Calculated properties

[DFT-r2SCAN] amorphous 27.1Al2O3-54.2ZrO2-11.8Ga2O3-6.9HfO2 (mol%) (remark: a learned potential made the glass): static dielectric constant = 15.6
[DFT-r2SCAN] amorphous Zr0.56Y0.44O0.746N0.689 (remark: a learned potential made the glass): static dielectric constant = 24.2